Computed values

Formula; Symmetry; Case; Theory; Remark; Result
trigonal TaHf₃Se₈; P3̄m1, No. 164; neutral Se vacancy (site 3 of 4), 36-atom cell; r²SCAN+D3(BJ); -; electronic density of states near the Fermi level (within about 0.4 eV) 0.391 states/eV per atom
orthorhombic MoW₄Si₁₀; Immm, No. 71; neutral Mo antisite on the W site (site 1 of 2), 30-atom cell, from the pure elements; DFT-r2SCAN; -; energy of formation -0.48 eV
tetragonal PtCaGeSi₂; I4mm, No. 107; -; MACE-MPA-0 (machine-learned potential); -; wavenumber of the lowest-lying optical phonon at the Brillouin zone centre (negative if imaginary) 79.02 1/cm
Ru3Al2B2; Cmmm; Ga substituting for Al, 1 in 10; MS-B86bl; doubtful: it includes the strain energy of another functional's geometry; substitution energy E_sub 0.85 eV
trigonal TiHf₂S₂Se₄; P3̄m1, No. 164; neutral S vacancy, 36-atom cell, from the pure elements; HSE06+D3(BJ); doubtful: it includes the strain energy of another functional's geometry; energy of formation 2.80 eV
LiLuS2; I41/amd; -; MACE-MPA-0 (machine-learned potential); -; "G_Hill 38.41 GPa; polycrystalline Young's modulus (Hill) 93.47 GPa; C11 152.6 GPa; C12 27.42 GPa; C13 23.31 GPa; C33 72.51 GPa"
orthorhombic Al₆CoRh₃Ru₂; Fmmm, No. 69; Ge incorporated on the Al sublattice (next to 4 Rh and 4 Ru), 1 in 12; DFT-HSE06; doubtful; electronic density of states near the Fermi level (within about 0.4 eV) 0.168 states/eV per atom
tetragonal Zn₂PdTa; P4/mmm, No. 123; neutral Pd vacancy, 32-atom cell; DFT-r2SCAN; -; "mean radial displacement of the defect's first coordination shell (positive outward) -0.068 Å; largest host-atom relaxation distance 0.108 Å"
trigonal V₂TiHf₂Se₁₀; P3̄m1, No. 164; neutral Ti antisite on the Hf site, 45-atom cell; HSE06+D3(BJ); -; "electronic density of states near the Fermi level (within about 0.4 eV) 0.227 states/eV per atom; spin polarization near the Fermi level 77.04 %; total spin magnetic moment of the cell 6.003 Bohr magnetons; maximum local spin moment 1.405 Bohr magnetons"
rhombohedral Zn₄BeTe₅; R3m, No. 160; Bi incorporated on the Zn sublattice (site 3 of 4), 1 in 16; vdW-DF2; doubtful: it includes the strain energy of another functional's geometry; substitution energy E_sub 2.59 eV
orthorhombic MoMg₃N₃; Cmcm, No. 63; (001)-oriented surface, 8.9 Å film; PET-OMAD-S (machine-learned potential); -; E_surf 0.88 J m-2
Mg2Al2Se5; P-3m1; sheet, 1 layer; mTASK; -; IP 5.12 eV